Calculated properties

| compound | symmetry | system | functional | remark | result |
|---|---|---|---|---|---|
| cubic SrTiO3 (Pm-3m) with Cl/(Cl+O) = 4.17% (2.1×10²¹ cm⁻³) | - | periodic neutral impurities, r2SCAN lattice of the undoped host, spin-orbit coupling neglected | DFT (r2SCAN) | not checked against measurements; forms that distort the whole host were lower | Fermi level relative to the conduction band minimum of the undoped host at the same electron concentration with a jellium background 0.227 eV |
| c-boron nitride | - | La_B, BTE-RTA, T = 300 K, q = +2, n_def = 1e20 cm⁻³, carrier-phonon scattering not included | HSE06 (partly with r2SCAN force constants) + T-matrix and Boltzmann transport | the same calculation in r2SCAN missed its lab check on dopants that give free carriers; the defect's scattering is probably a little low; from a small supercell, whose images affect the defect strongly | frequency below which phonons contribute 50% of κL 12 THz; phonon MFP at 50% thermal conductivity accumulation 84 nm |
| α-cristobalite SiO2(101) with 4.9 single silanols per nm² | - | band of the Zn-C stretch of CH2 bonded to C and Zn (mixed with the bend of OH bonded to Hf and Si; one mode per cell) at the reacting site after the step Hf-O-H* + ZnEt2 → Hf-O-ZnEt* + C2H6 (earlier: HfCl4 binds at O-H and loses Cl as HCl, then H2O replaces the grafted group's Cl with OH, releasing HCl (three times)), 1.6 nm² cell | DFT-PBEsol | such values missed their lab check in r2SCAN+rVV10; another conformer than in r2SCAN+rVV10; the product may have lower forms; less sure, as it couples to atoms that were held | harmonic wavenumber 543 cm⁻¹ |
| amorphous 5:1:3 indium-gallium-zinc oxide | - | O atom (bonded to 2 In and 2 Zn; 2.55 Å from the defect) (the lower in coupling of 2 such) at an O vacancy with one H 3.0 Å away (charge -1; as H on metal; the missing O was bonded to 1 Ga and 2 Zn; the metals nearest to the vacant site are Ga at 1.6 Å, Zn at 1.7 Å, Zn at 2.0 Å, Zn at 3.0 Å and Zn at 3.2 Å) | DFT (r2SCAN) | such values missed their lab check; a learned potential made the glass; it may ionize in a larger cell; metals trap two of the electrons, and in HSE06 such forms are almost never as stable as charge +1 | ¹⁷O C_Q 1.33 MHz; EFG tensor asymmetry 0.23 |
| α-aluminium oxide | - | Zr_Al–Hf_Al pair, charge +1, spin 1/2, about C3 symmetry, nucleus: Zr with 6 O at 2.02 to 2.18 Å, part of the defect and with the most spin | r2SCAN on HSE06 geometries | hardly checked against measurements for such a metal; the orbital term is left out, and may be large; the isotropic part lacks core polarization; in a test radical the isotropic part was over 25% off the all-electron value | b(⁹¹Zr) (axial hf coupling, A∥ = a + 2b) -9.49 MHz |
| gas-phase oxidative addition Ru(chd)(CO)2 + PH3 → RuH(PH2)(chd)(CO)2 | - | chd: 1,3-cyclohexadiene | ωB97X-D3(BJ) | - | relative entropy ΔS of the singlet TS in step 2 of 2 at 298 K and 1 bar (separated reactants as zero) -162.6 J/(mol K); ΔZPE‡ relative to separated reactants (singlet path, step 2 of 2) 4.9 kJ/mol |
| La segregated to the coincidence interface between Cu(111) and Ru(0001) | - | A = 0.72 nm² per solute, coincidence lattice of 13:12 surface meshes, azimuthal rotation 16.1°, Ru strained by -2.7% and -2.7% | DFT (r2SCAN) | this method missed its lab check; an idealized interface, with no sites tried inside the Ru; the conductor would break within itself first | effect of solute on work of separation, per solute atom, Rice-Wang (positive = cohesion-enhancing, negative = embrittling), Cu-side fracture surface carrying the solute -2.08 eV; change in work of separation per area for cleavage that leaves the solute on copper -0.46 J/m² |
| Ge(100)-(2×1), with one Br on each dimer atom | - | etch step (*Ge)2(*GeBr)GeBr + H2O(g) + H2O(g) → (*Ge)2(*GeBr)Ge(OH) + HBr(g) + H2O(g) (H2O replacing Br, with a second H2O as the proton's relay), 1.28 nm² cell | HSE06-D3(BJ)//r2SCAN+rVV10 with a ωB97M-V cluster correction | not checked against measurements | ΔE_ads of the co-adsorbed reactant pair (negative if favorable) -0.90 eV; net energy change from isolated reactants to isolated products 0.79 eV; final-state energy relative to the separated reactants (products still adsorbed) 0.18 eV; energy cost of releasing both volatile products from the surface into the gas phase 0.61 eV |
| the reaction Ir(CH2CHCH2)3* → Ir(CH2CHCH2)2* + CH2CHCH2* on Ir(111) precovered with 3.7 NH per nm² | - | 1.61 nm² cell | harmonic transition-state theory on r2SCAN+rVV10//rev-vdW-DF2 | the same calculation in rev-vdW-DF2 missed its lab check on clean surfaces' barriers; counts from the reactant's rearranged layer; the top may be too high, as its layer is in a higher form than the reactant's; the search may have missed a lower arrangement of the layer; any barrier to entering the layer is left out; DFT didn't follow the whole path; the saddle is mainly another motion than the bond's breaking; may be too fast, as any rise to the separated fragments isn't counted | common logarithm of the reaction probability per surface collision from the gas phase at 300 °C, layer blocking not included -2.8 |
| amorphous ternary oxide containing gallium and zinc in a mole ratio of 1 to 5 | - | O atom (neighbours Zn at 1.98 Å (which has 4 O), Zn at 1.98 Å (4 O), Zn at 2.00 Å (4 O), Zn at 2.04 Å (4 O); 2.73 Å from the defect) at an O vacancy holding one H (charge +1; as H on metal; the missing O was bonded to 5 Zn; nearest metals Zn at 1.9 Å, Zn at 2.3 Å, Zn at 2.3 Å, Zn at 2.4 Å and Zn at 2.7 Å) | HSE06 on r2SCAN geometries | such values missed their lab check; a learned potential made the glass | ¹⁷O C_Q -3.14 MHz; EFG tensor asymmetry 0.56 |
| clean NiAl(110) surface | - | C atom (bonded to H, 2 C and Hf; one of 5 alike) of intact adsorbed HfCp(NMe2)3, adsorbed at an areal density of 1.08/nm² | RPBE ΔSCF on r2SCAN+rVV10 geometries | not checked against measurements; the hole is probably overscreened in this small cell; a charge-transfer final state, so the main line may lie higher | core-level C 1s binding-energy shift (relative to C bonded to H, 2 C and Hf in gaseous HfCp(NMe2)3, after adding the adsorbate-free surface's work function) 0.19 eV |
| Rh(CH2CHCH2)(CO)2(ads) → Rh(CH2CHCH)(CO)2(ads) + H(ads) on Rh(211) at a CO precoverage of 7.5 nm⁻² | - | 1.07 nm² surface supercell | optB88-vdW//rev-vdW-DF2 | the same calculation in rev-vdW-DF2 missed its lab check on clean surfaces' barriers; the barrier may be too high, as the path starts above the reactants' lowest state; the layer rearranges into a higher form than its reference, and a lower one may exist | energy of the activated complex relative to the reactant in the gas phase -1.43 eV |
| O vacancy near the interface of HfO2/SiO2 on Si(001) (model 2) | - | 1.6 Å on the a-SiO2 side of interface 3, the second one between SiO2 and HfO2, at a site bonded to 1 Hf + 2 Si | hybrid DFT (HSE06) | one site in one model; one charge is only metastable; the defect moves or rebonds away from this site; not converged with the cell's size; this method missed its lab check; includes rebonding | 1D configuration coordinate offset ΔQ, charge states +2/+1 22.2 amu^½ Å |
| La/Mo co-substituted Pca2₁ HfO2 (La on 12.5% of cation sites, Mo on 6.25% of cation sites) | - | fully relaxed, one Hf26La4Mo2O64 special quasirandom structure (SQS), single-domain, x_1 along the long axis and x_3 along P, with P referenced to fluorite | r2SCAN+rVV10 | not checked against measurements | d33,f piezo coefficient of a clamped thin film (c-axis direction) -5.43 pm/V |
| P-substituted ZnO (P63mc, Zn-site dopant fraction 1.39%, dopant density 5.9×10²⁰ cm⁻³) | - | periodic dopant array, charge state q = 0, cell fixed to the undoped r2SCAN lattice, local symmetry 3m, no SOC | DFT (r2SCAN) | not checked against measurements | scattering potential of the dopant for conduction electrons (product of cell volume and r.m.s. matrix element, wave vector change 0.40 Å⁻¹, 0.54 eV from the band edge) 140 eV Å³ |
| 3.6 O atoms nm⁻² on initially bare CoSi2(111) ending in a Si-Co-Si trilayer | - | surface unit cell of 1.10 nm² | RPBE//r2SCAN+rVV10 | a rebuilt layer, which a real surface needn't reach | E_vac − EF 5.14 eV; ΔWF vs. unmodified surface 0.09 eV |
| amorphous In-Ga-Zn oxide (In:Ga:Zn = 2:1:3) | - | H atom (neighbours In at 1.86 Å (which has 5 O); nearest O at 2.40 and 2.54 Å) at interstitial H (charge -1; as H on metal; nearest metals In at 1.9 Å, In at 2.5 Å, In at 2.5 Å, Zn at 2.5 Å and Ga at 2.7 Å) | DFT (r2SCAN) | such values missed their lab check, which had only other elements; a learned potential made the glass; usually not the lowest form at this charge | ²H quadrupole coupling constant C_Q 0.034 MHz; EFG tensor asymmetry 0.29 |
| amorphous-phase Ga2O3 | - | Ga atom (bonded to 4 O; to 5 O without the defect; 2.18 Å from the defect) at an O vacancy holding one H (charge +1; as H on metal; the missing O was bonded to 3 Ga; nearest metals Ga at 1.9 Å, Ga at 1.9 Å, Ga at 2.2 Å, Ga at 3.2 Å and Ga at 3.4 Å) | HSE06 on r2SCAN geometries | such values missed their lab check; a learned potential made the glass | C_Q(⁷¹Ga) 29.0 MHz |
| Mo at one outermost-plane N site of the N-terminated ε-TaN(10-11) slab | - | Mo moves off-site on relaxation | BEEF-vdW on rescaled rev-vdW-DF2 geometries | the same calculation in rev-vdW-DF2 missed its lab check on pure metals; reference state: metastable, as a structure with a displaced host atom lies over 1 eV lower | energy of the impurity at this site relative to the same kind of site 4.8 Å deep (negative means more stable here) -4.99 eV |
| a 2-atom Bi cluster on a free monolayer of MoS2, with one top S in 16 missing | - | lowest form found, unreacted with the surface | rev-vdW-DF2 | the same calculation in r2SCAN+rVV10 missed its lab check; the flat form isn't level | E_bind per atom, free-atom reference (positive = stable) 2.24 eV |
| Al-site Co at the coincidence interface of NiAl(110) on O-terminated α-quartz SiO2(0001) | - | 1 solute per 1.74 nm², 15:8 surface unit cell match, twist angle 30°, SiO2 strain 2.9% and 0.8% | DFT-PBEsol | the same calculation in r2SCAN missed its lab check; an idealized interface, with no sites tried inside the SiO2; the partner has distorted; the conductor would break within itself first; the fracture surfaces are metastable; the bare oxygen-rich face may have a lower form | change in ideal work of separation per segregant atom, Rice-Wang thermodynamic model, segregant on the NiAl fracture surface (negative if embrittling) 0.08 eV |
| amorphous ternary oxide containing indium and gallium in a mole ratio of 1 to 5 | - | O atom (bonded to 2 In and 1 Ga; 2.59 Å from the defect) at an O vacancy holding one H (charge -1; as H on metal; the missing O was bonded to 1 In and 2 Ga; nearest metals Ga at 1.3 Å, Ga at 2.0 Å, In at 2.2 Å, Ga at 3.5 Å and Ga at 3.6 Å) | DFT (r2SCAN) | not checked against measurements; a learned potential made the glass; metals trap two of the electrons, and in HSE06 such forms are almost never as stable as charge +1; without the cell's charged background, about 0.2 eV higher per unit of positive charge; with the core hole its sign may differ | O 1s BE shift (initial state only) vs. mean O BE of the defect-free film -0.18 eV; initial-state O 1s core-level shift (CLS) from the same atom's binding energy in the pristine structure -0.07 eV |
| amorphous In-Zn oxide (In:Zn = 1:2) | - | O atom (bonded to 3 In; 3.75 Å from the defect) at an O vacancy holding one H (charge -1; as H on metal; the missing O was bonded to 2 In and 2 Zn; nearest metals Zn at 1.9 Å, In at 1.9 Å, Zn at 2.4 Å, In at 2.6 Å and Zn at 3.0 Å) | DFT (r2SCAN) | not checked against measurements; a learned potential made the glass; it may ionize in a larger cell; metals trap two of the electrons, and in HSE06 such forms are almost never as stable as charge +1; without the cell's charged background, about 0.2 eV higher per unit of positive charge; with the core hole its sign may differ | O 1s BE shift (initial state only) vs. mean O BE of the defect-free film -0.53 eV; initial-state O 1s core-level shift (CLS) from the same atom's binding energy in the pristine structure -0.05 eV |
| amorphous In-Zn oxide (In:Zn = 1:5) | - | O vacancy with one H 2.0 Å away (charge 0; as H on metal; the missing O was bonded to 4 Zn; the metals nearest to the vacant site are Zn at 1.9 Å, Zn at 1.9 Å, Zn at 2.3 Å, Zn at 2.4 Å and Zn at 3.4 Å) | LAK on r2SCAN geometries | not checked against measurements; a learned potential made the glass; it may ionize in a larger cell; this form is never the stable one in HSE06 | rms EPR linewidth ΔB_rms (whole pattern, In, Ga and H hyperfine structure) 6.5 mT; rms EPR linewidth ΔB_rms (whole pattern, In, Ga and H hyperfine structure, top-contributing nucleus left out) 4.2 mT; PR_spin (fraction of cell, ≈150 atoms) 0.075 |
| diamond cubic elemental silicon | #227 | Pt_Si–Ga_Si pair, charge 0, spin 1/2, about Cs symmetry, nucleus: Si with 1 Pt at 2.33 Å and 3 Si at 2.35 to 2.39 Å, 2.33 Å from the atom with the most spin, mean of 2 alike | PBEsol on HSE06 geometries | - | atomic spin population (Voronoi partitioning) 0.057 electrons |
| hafnium mononitride (HfN) | #225 | diffusion of interstitial helium | DFT (r2SCAN) | not checked against measurements | migration energy for three-dimensional diffusion excluding zero-point energy 1.10 eV; Em (3D diffusion, with ZPE) 1.08 eV |
| fully NH-covered TiN(111), with NH on the N sites that continue the bulk lattice | - | surface Ti atom (bonded to 3 N, and to F of the adsorbate; 0.7 Å above the adsorbate-free surface's top heavy atom) beside reacted NF3 (split into F2HN (with H from the slab, with no bond to the surface) and F (on Ti)), adsorbed at an areal density of 1.08/nm² | r2SCAN on r2SCAN+rVV10 geometries | an idealized termination; other products may be lower | net Bader charge of the titanium atom in the ground state 2.11 e; Ti Bader charge (core-hole state, incl. hole charge) 1.78 e |
| inward diffusion of O at the Si/Ti-terminated Ti5Si3(0001) surface | - | the most weakly bound atom of an adsorbed layer of 10.4 O atoms/nm² (5 per cell), with the others left on the surface, from its most stable site up to 2.15 Å deep to that 2.15 to 4.3 Å deep | rev-vdW-DF2 + harmonic transition-state theory | not checked against measurements | log₁₀[k(200 °C)/s⁻¹] -11.2; log₁₀[k(300 °C)/s⁻¹] -7.0; log₁₀[k(400 °C)/s⁻¹] -4.1 |
| clean (-111) face of HfO2 in the monoclinic phase | - | Cl atom (bonded to 2 Hf of the surface) of reacted PCl3 (split into Cl2P (on Hf and O) and Cl (on Hf)), adsorbed at an areal density of 0.76/nm² | r2SCAN ΔSCF on r2SCAN+rVV10 geometries | not checked against measurements; other products may be lower | EB(Cl 2p3/2) − EB(Cl 2p3/2, Cl bonded to P in PCl3 gas) -2.89 eV; initial-state contribution to the Cl 2p3/2 core-level shift relative to Cl bonded to P in gas-phase PCl3 -1.46 eV; core-hole screening part of the Cl 2p3/2 CLS relative to Cl bonded to P in an isolated PCl3 molecule -1.43 eV |
| amorphous 3:2:1 indium-gallium-zinc oxide | - | O atom (of a hydroxyl; neighbours In at 2.09 Å (which has 5 O), In at 2.19 Å (6 O); H at 0.985 Å; 0.98 Å from the defect) at interstitial H (charge +1; as a hydroxyl; nearest metals In at 2.5 Å, In at 2.7 Å, In at 2.7 Å, In at 2.9 Å and Ga at 2.9 Å), broadening width 1 eV, energies corrected to reproduce the experimental peak in ZnO | r2SCAN with half a core hole | not checked against measurements; a learned potential made the glass | O K-edge absorption cross section at the 1st of 2 peaks 0.74 Mb; cross section at the 2nd of 2 maxima in the O K-edge NEXAFS 1.66 Mb |
| gaseous Cu(NH3) | - | name: amminecopper | binary-encounter-Bethe (BEB) theory on G0W0 levels//ωB97X-D3(BJ) | not checked against measurements | electron-impact ionisation rate coefficient for Maxwellian electrons at kT = 2 eV 2.1e-15 m³/s; electron-impact ionisation rate coefficient for Maxwellian electrons at kT = 3 eV 7.7e-15 m³/s; electron-impact ionisation rate coefficient for Maxwellian electrons at kT = 5 eV 2.6e-14 m³/s; electron-impact ionisation rate coefficient for Maxwellian electrons at kT = 10 eV 8.5e-14 m³/s |
| cubic gallium(III) phosphide | - | Ni_Ga, total spin moment of 2 μB in the -1 charge state and 1 μB in the -2 charge state | HISS | such values missed their lab check | lattice relaxation energy in charge state -1, starting from the relaxed structure of charge state -2 0.17 eV; dimensionless Huang–Rhys coupling constant S for the defect relaxing in charge state -1 from its charge -2 geometry 7.8; effective phonon frequency ħΩ for charge state -1 in the -1/-2 configuration coordinate diagram 20 meV; lattice relaxation energy in charge state -2, starting from the relaxed structure of charge state -1 0.16 eV; dimensionless Huang–Rhys coupling constant S for the defect relaxing in charge state -2 from its charge -1 geometry 7.3; effective phonon frequency ħΩ for charge state -2 in the -1/-2 configuration coordinate diagram 20 meV |